1. Cl atom loss from gaseous TiH2Cl to form TiH2: ωB97M-V//ωB97X-D3(BJ) (remark: not checked against measurements) BDE at 0 K 4.65 eV
2. Nb at the Σ7 (21-30)[0001] symmetric tilt grain boundary in hcp Ru, one solute atom per 0.61 nm²: r2SCAN (remark: not checked against measurements; the host has moments that may be an artifact) E_seg^FS (substitutional site in bulk Ru → as-cleaved surface site, negative = bound) -0.60 eV
3. β-SiC, B(C)-B(Si), most favourable atomic arrangement for each defect charge: DD-r²SCAN (remark: not checked against measurements) relaxation volume in charge state +1 with the Fermi level at the valence band maximum -0.4 Å^3, relaxation volume at charge +1, Fermi level at the bottom of the conduction band -0.7 Å^3, (dE_f/dε_∥)_min over orientations, (001) biaxial strain, tension positive, q = +1, E_F = E_VBM -21 meV/%, (dE_f/dε_∥)_max over orientations, (001) biaxial strain, tension positive, q = +1, E_F = E_VBM 22 meV/%, lowest slope of formation energy vs. tensile strain among defect orientations, uniaxial stress along [110], charge +1, Fermi level at the valence band maximum -33 meV/%, maximum strain derivative of the defect formation energy over orientations, uniaxial tension along [110], charge state +1, Fermi level at the VBM 30 meV/%
4. gas-phase dissociative ionization e⁻ + dmae → CH2NMe2 + HCHO⁺ + 2 e⁻, parent molecule: 2-dimethylaminoethoxyl radical: r²SCAN-D4//ωB97X-D3(BJ) (remark: not checked against measurements) thermodynamic threshold energy at 0 K 11.02 eV
5. amorphous In-Zn oxide (In:Zn = 1:3), 12 non-hydroxyl O atoms (those within 4 Å of the defect) at interstitial H (charge +1; as a hydroxyl; nearest metals Zn at 2.5 Å, In at 2.6 Å, Zn at 2.6 Å, Zn at 2.6 Å and Zn at 2.6 Å): r2SCAN (remark: not checked against measurements; a learned potential made the glass; without the cell's charged background, about 0.2 eV higher per unit of positive charge) average initial-state O 1s core-level binding energy shift relative to the same atoms in the defect-free structure 0.08 eV
6. gaseous Zn(NH2)2, name: diamidozinc: binary-encounter-Bethe (BEB) theory on Hartree-Fock orbitals with an ωB97M-V threshold (remark: not checked against measurements) 10 eV total electron ionisation (EI) cross-section 0.0906 Å², 12 eV total electron ionisation (EI) cross-section 0.555 Å², 15 eV total electron ionisation (EI) cross-section 1.36 Å², 20 eV total electron ionisation (EI) cross-section 2.89 Å², 30 eV total electron ionisation (EI) cross-section 5.18 Å², 50 eV total electron ionisation (EI) cross-section 7.33 Å²
7. a-InGaZnO (In:Ga:Zn = 2:2:1), O atom (bonded to 2 In and 1 Ga; to 1 In and 2 Ga without the defect; 3.38 Å from the defect) at interstitial H (charge -1; as H on metal; nearest metals Zn at 1.6 Å, In at 2.1 Å, Ga at 2.7 Å, In at 2.8 Å and In at 3.3 Å): HSE06 on r²SCAN geometries (remark: such values missed their lab check; a learned potential made the glass; usually not the lowest form at this charge; includes a lasting rearrangement of the glass) NQCC C_Q for ¹⁷O -4.45 MHz
8. C3H2O4²⁻ coordination to aqueous [Ga(C3H2O4)(H2O)4]⁺ forming [Ga(C3H2O4)2(H2O)2]⁻ with loss of 2 H2O, ligand, in any protonation state: malonate: ωB97M-V/C-PCM//B3LYP-D4 with no outer waters (remark: the same calculation in ωB97M-V/SMD missed its lab check) log K for binding at 25 °C 30.5